Simulation summary

Formula & Symmetry & System & Theory & Work function Φ [eV] \\
\hline
NbVSe8 & P422 & (110) surface & DFT-r2SCAN & 4.26 \\
La$_2$SnS & R-3m & (10-14)-oriented surface & r2SCAN+rVV10 & 3.56 \\
Hf$_2$MnAl$_3$ & R-3m & (11-23)-oriented surface & DFT-r2SCAN & 4.11 \\
ScFe$_4$Si$_2$ & Pnnm & (130)-oriented surface & DFT-r2SCAN & 4.32 \\
Ni4Sb3Te2 & R-3m & (0001) surface, no spin & DFT-r2SCAN & 4.70 \\
CoPd$_5$ZnS$_2$ & I-4m2 & (116)-oriented surface & DFT-r2SCAN & 4.99 \\
Rh$_2$FeSb & I4/mmm & (114)-oriented surface & DFT-r2SCAN & 4.33 \\
Zn$_2$SnSb$_2$ & Cmcm & (150)-oriented surface & r2SCAN+rVV10 & 4.76 \\
Pd$_9$Pb & Cmmm & (110)-oriented surface & DFT-r2SCAN & 4.71 \\
NaHgP & P6$_3$/mmc & (0001)-oriented surface & DFT-r2SCAN & 2.42 \\
Rh5BeAl4 & P4/mmm & (105) surface & DFT-r2SCAN & 4.86 \\
TaNb2 & I4/mmm & (001) surface & DFT-r2SCAN & 3.62 \\